Computed values

AsIMg₂ (#160)
functional: PET-OMat-S+D3(BJ) (machine-learned potential)
remark: without LO-TO splitting
highest zone-center phonon: 350 cm-1

Co₂NiSi₆ (#139), biaxial ε∥ = -1.2%, (001) plane
functional: PET-OMat-S (machine-learned potential)
remark: without LO-TO splitting
highest zone-center phonon: 383 cm-1